First-principles data

Formula & System & Theory & Remark & Result \\
\hline
α-cristobalite SiO$_2$(101) surface with 4.9 single silanol groups per nm² & band of the O-H stretch of hydrogen-bonded OH bonded to Ru and Si (one mode per cell) at the reacting site after the step O-Ru(C5H5)(CO)2* + H2O → O-Ru(OH)(CO)2* + CpH (earlier: RuCpEt(CO)2 binds at O-H and loses Et as C2H6), 1.6 nm² cell & r2SCAN+rVV10 & such values missed their lab check in r2SCAN+rVV10; the product may have lower forms & harmonic frequency ω 3594 1/cm; harmonic frequency of the deuterated isotopologue (D replacing H) 2616 1/cm \\
β-Si3N4(0001) with 6.0 NH2 and 6.0 NH per nm² & band of the Si-N stretch of NH2 bonded to Hf and Si (mixed with the Si-N stretch of NH bonded to Hf and Si; symmetric Si-N stretch of N bonded to Hf and two Si; the higher in wavenumber of 2 such; 2 modes per cell) at the reacting site after the step N-H* + N-HfCl3* → (N)2HfCl2* + HCl (earlier: HfCl4 binds at N-H and loses Cl as HCl), 1.5 nm² cell & r2SCAN+rVV10 & such values missed their lab check in r2SCAN+rVV10; the product may have lower forms & harmonic band position averaged over modes with intensities as weights 817 1/cm; harmonic frequency of the deuterated isotopologue (D replacing H) 801 1/cm \\
OH-terminated amorphous Al$_2$O$_3$ (7.2 OH nm⁻²) & band of the bend of OH bonded to three Al (the lower in wavenumber of 2 such; one mode per cell) at the reacting site before the step O-H* + HfCl4 → O-HfCl3* + HCl, 1.1 nm² cell & r2SCAN+rVV10 & such values missed their lab check in r2SCAN+rVV10; one small patch, and a learned potential made the glass; other bonds also changed, which the equation doesn't show & harmonic frequency ω 1128 1/cm \\